Simulation summary

According to DFT-PBE, Fe₂SbAsS₂ (space group Pc) has a bulk elastic modulus of 128 GPa.

At the PET-OMAD-S (machine-learned potential) level, PbSiGe₂ (space group Pmn2₁) shows a formation enthalpy of 0.18 eV per atom.

According to PET-OMat-S (machine-learned potential), the CuAl2-type NiZr₂ (101) surface (6.1 Å thick) has a γ_surf of 1.64 J/m².

At the DFT-PBEsol level, the WNb (010) surface (space group Cmme) (9.2 Å thick) shows a work function Φ of 4.70 eV.

At the DFT (LDA) level, the (11-20) surface of MgZnO2 (space group P-6m2) (7.0 Å film) (remark: doubtful: it includes the strain energy of another functional's geometry) shows a γ_surf of 1.51 J/m².

At the DFT-PBE level, the Al₂RhRu (110) surface (space group P4/mmm) (6.3 Å thick) shows a work function Φ of 4.81 eV.

At the DFT-r2SCAN level, a sheet of Ge2TeSSe2 shows a density of states within about 0.4 eV of the Fermi energy of 0.263 states/eV per atom.

According to DFT-PBE, the ReTaSi₄ (110) surface (space group C2/m) (9.0 Å thick) has a work function Φ of 4.86 eV.

At the DFT-PBE level, the beryllium telluride (110) surface (space group F4̄3m) (9.9 Å thick) (remark: doubtful: it includes the strain energy of another functional's geometry) shows a γ_surf of 0.41 J/m².

At the r2SCAN+D3(BJ) level, a 2D sheet of TiHfS₂Se₂ (space group P2/m) (thickness 1 layer) shows a formation enthalpy of -1.49 eV per atom.

According to DFT-r2SCAN, Pd substituting for Ni in V3Co2NiSi3 (space group P3m1) (1 in 4) (remark: doubtful) has a density of states within about 0.4 eV of the Fermi energy of 0.373 states/eV per atom, a near-EF spin polarization of 40.28 %, a total magnetization of the cell of 4.051 μ_B and a maximum atom-resolved spin moment of 0.881 μ_B.

At the PBE0@PBE level, a 2D sheet of alpha-zirconium nitride iodide (thickness 1 layer) shows an ionization potential (IP) of 6.85 eV.

According to DFT (LDA), the AlGaN₂ (110) surface (space group P4/mmm) (18.6 Å thick) has an E_vac − E_CBM of 4.08 eV.

According to DFT-r2SCAN, the hexagonal cadmium sulphide (112̄0) surface (8.3 Å thick) has an ionization potential (IP) of 6.39 eV. In experiments on CdS (P63mc), the ionisation energy is 7.21 eV.

According to HSE06@PBE, the (11-20) surface of GaAlO3 (space group R-3) (4.9 Å film) has an E_vac − E_CBM of 4.50 eV.

At the DFT-r2SCAN level, Au on the Cu site (AuCu) in ErCu₂Y (space group Fm3̄m) (1 out of 16) (remark: doubtful: it includes the strain energy of another functional's geometry) shows a substitution energy of -1.37 eV.